Computed values

Compound	Space group	Functional	Result
tetragonal MnLaSbO	No. 129	r2SCAN	modulus of the Mn atomic spin moment with SO coupling 4.07 μB
monoclinic PuCuCs2Br6	No. 12	r2SCAN+rVV10	modulus of the Pu atomic spin moment with SO coupling 4.62 μB; total spin moment (SOC included) 4.86 μB per formula unit
FrNiVF6	Imma	r2SCAN+U	modulus of the Ni atomic spin moment with SO coupling 1.74 μB; modulus of the V atomic spin moment with SO coupling 1.52 μB
NaOsO4	I41/a	r2SCAN	modulus of the Os atomic spin moment with SO coupling 0.27 μB